DFT results

According to rigid-ion Morse (force field), ZrSi2O6 (C222) (+2.4% isotropic strain within the (001) plane) has an atomic volume of 17.9 A^3/atom.